DFT results

## TiWBSe (space group P-6m2, #187), neutral Ti vacancy (VTi), 32-atom cell
DFT-PBEsol results
mean outward shift of the defect site's first shell of neighbours: -0.076 Å
largest shift of a host atom: 0.108 Å